Cs₃GdO₃ (C2/m) by HSE06 => theoretical band gap 3.52 eV
K₅InMo₄O₁₆ (C2/c) by HSE06 => theoretical band gap 5.05 eV
LaRhTeO₆ (P3̄1c) by GW (G0W0@r2SCAN) => theoretical band gap 3.99 eV
RbCeS₂ (R3̄m) by HSE06 => theoretical band gap 2.97 eV
yttrium orthoscandate (Ibca) by GW (G0W0@r2SCAN) => theoretical band gap 6.24 eV [observed: YScO3 (amorphous): band gap = 6.0 eV (film)]
KZn₄(BO₃)₃ (P2/c) by HSE06 => theoretical band gap 4.75 eV
BaYVO₄ (Pnma) by r2SCAN+U => theoretical band gap 1.20 eV
Co₂NiPt₈ (C2/m) by r2SCAN => theoretical band gap 0.00 eV